Simulation summary

TaRu on Ge(001) was studied in r2SCAN with HSE06 band edges (remark: this method failed its lab check), where its n-type SBH equals 0.58 eV and its p-type SBH equals 0.07 eV.
the Cr(110)/rhombohedral trifluoride-structured AlF3(10−10) interface was studied in r2SCAN+rVV10 with HSE06 band edges, where its n-type SBH equals 3.25 eV.
C2/c CaGa4O7(20-1) on Fm-3m Mg2Ge(111) was studied in r2SCAN+rVV10 with HSE06 band edges, where its VBM of CaGa4O7 relative to Mg2Ge equals -3.91 eV and its CBM of CaGa4O7 relative to Mg2Ge equals 0.15 eV.
Within r2SCAN+rVV10 with HSE06 band edges, Pm-3n V3Ge(110) on Fm-3m BaO(100) (remark: this method failed a lab check: a barrier's change between two metals on one substrate) is found to have an n-type SBH of 0.17 eV and a p-type SBH of 3.05 eV.
a MgF2(100)/Cu(110) stack was studied in r2SCAN+rVV10 (remark: an idealized interface; this method failed its lab check), where its frozen-ion inverse interfacial capacitance equals 1.6 m²/F and its clamped-ion EOT penalty equals 0.6 Å.
Within r2SCAN+rVV10, a Zr(0001)/SrBi2Ta2O9(110) stack (remark: this method failed a lab check: work of separation) is found to have an ideal work of separation of 3.97 J/m².
Within r2SCAN with HSE06 band edges, the ScAl3–Si(111) interface (remark: this method failed its lab check) is found to have an n-type SBH of 0.59 eV and a p-type SBH of 0.53 eV.
Within r2SCAN+rVV10, a Ti2GaN(0001)/LaPt2(110) stack is found to have an ideal work of separation of 3.89 J/m², a shortest nearest-neighbour distance across the interface of 2.40 Å and a contact potential difference Φ(Ti2GaN) − Φ(LaPt2) of 1.49 eV.
Within r2SCAN with HSE06 band edges, HfGa3 on β-Ga2O3(100) (remark: this method failed its lab check) is found to have an n-type SBH of 0.14 eV and a p-type SBH of 4.05 eV.
the Nb–H-terminated diamond(110) interface was studied in r2SCAN with HSE06 band edges (remark: this method failed its lab check), where its n-type SBH equals 4.69 eV and its p-type SBH equals 0.60 eV.
Within r2SCAN with HSE06 band edges, the HfMo2–diamond(110) interface (remark: this method failed its lab check) is found to have an n-type SBH of 4.22 eV and a p-type SBH of 1.07 eV.
Within r2SCAN+rVV10 with HSE06 band edges, a NbRu(110) contact to SrAu2O4(112) (remark: this method failed a lab check: a barrier's change between two metals on one substrate) is found to have an n-type SBH of 1.40 eV and a p-type SBH of 1.73 eV.
the Ru(0001)/FeSi-structured CoSi(001) interface was studied in r2SCAN+rVV10, where its separation between the metal and substrate slabs equals 1.91 Å.
Hf0.9Ca0.1O1.9 deposited on Si was studied in r2SCAN (remark: a learned potential made the glass; this method failed its lab check), where its mass density of the insulator equals 8.513 g/cm3 and its high-frequency dielectric constant of the insulator equals 4.005.
Within r2SCAN+rVV10 with HSE06 band edges, the SrCaSn(001)/cubic C(111) interface is found to have a VBM of SrCaSn relative to C of 1.34 eV and a CBM of SrCaSn relative to C of -3.35 eV.
Cmc21 Bi2SiO5(100) on P4/nmm WO3(001) was studied in r2SCAN+rVV10, where its ideal work of separation equals 1.04 J/m², its shortest nearest-neighbour distance across the interface equals 2.11 Å and its potential step due to the interface dipole equals -0.18 eV.